Q: What does MS1 give for a Ga-on-Si substitution (6-fold site) in Ge2 Hf1 N8 Si3 in C2/m (substituted fraction x = 1/6) (remark: doubtful)?
A: The net spin moment of the cell is 0.478 μB and the largest spin moment on one atom is 0.072 μB.

Q: What does r²SCAN give for Pb substituting for In (next to 2 In and 8 Sb) in In6AsSb5 in P4mm (1 in 12)?
A: The density of states within about 0.4 eV of the Fermi level is 0.324 states/eV per atom.

Q: What does HSE give for η-carbide-type Ti4Ni2O?
A: The density of states within about 0.4 eV of the Fermi level is 0.395 states/eV per atom, the spin polarisation near the Fermi level is 25.72 % and the largest spin moment on one atom is 0.559 μB.

Task: estimate the r²SCAN result for CdZr3 in Fmmm.
Answer: elastic Debye temperature 295.5 K

Task: estimate the WC result for a (0001)-oriented film of Au1 Cu2 Sn4 (film thickness ~9 Å, plane indexed on the ordered lattice).
Answer: work function 4.35 eV

Q: What does r²SCAN give for the (010) face of C3 Cr2 Y2 in C2/m (6.7 Å thin film)?
A: The surface energy is 2.18 J/m2.

Task: estimate the r²SCAN result for a Fe-on-Pb substitution in scrutinyite (lead(IV) oxide) (substituted fraction x = 1/8).
Answer: lattice constant a 4.961 Å, lattice constant b 5.881 Å, lattice constant c 5.402 Å, mean distance from the doped site to its 6 nearest neighbours 1.896 Å and change in volume per atom -4.180 %

Task: estimate the TM result for the (10-11) face of ilmenite-type calcium tin oxide (9.1 Å thin film).
Answer: electron affinity 2.85 eV

Q: What does vdW-DF-cx give for Ag7 Pt3 in Pmm2?
A: The density of states within about 0.2 eV of the Fermi level is 0.514 states/eV per atom.

Q: What does r²SCAN give for a neutral native K interstitial in K2 P3 in Fddd (in the phosphorus-rich limit, using a cell of 40 atoms)?
A: The formation energy is 2.47 eV.

Task: estimate the r²SCAN result for a neutral O monovacancy (next to 2 Ti) in Ba3 Mo1 O9 Ti2 in P-3m1 (cell size N_atoms = 30).
Answer: density of states within about 0.4 eV of the Fermi level 0.365 states/eV per atom

Q: What does r²SCAN give for dimolybdenum carbide (Mo2C) in I4/mcm?
A: The density of states within about 0.4 eV of the Fermi level is 0.573 states/eV per atom.